Formula  System  Functional  Remark  ¹¹⁵In isotropic hyperfine coupling constant [MHz]  Smallest-magnitude principal value of the ¹¹⁵In hyperfine tensor [MHz]  A_mid(¹¹⁵In) (hyperfine principal value of intermediate magnitude) [MHz]  Principal hyperfine parameter Aii of ¹¹⁵In (largest in magnitude) [MHz]
amorphous In-Ga-Zn oxide (In:Ga:Zn = 3:1:2)  In atom (neighbours O at 2.05, 2.08, 2.08, 2.25 and 2.41 Å; nearest metal Zn at 2.85 Å; 5.02 Å from the defect) at an O vacancy holding one H (charge 0; as H on metal; the missing O was bonded to 2 In, 1 Ga and 1 Zn; nearest metals Zn at 1.9 Å, Ga at 2.0 Å, In at 2.1 Å, In at 2.2 Å and Ga at 3.7 Å)  HSE06 on r2SCAN geometries  not checked against measurements; a learned potential made the glass; it may ionize in a larger cell; this method's Ga and In couplings were 30 to 70% too small in two measured radicals; the isotropic part lacks core polarization; this form is never the stable one in HSE06  94.0  93.0  93.0  95.0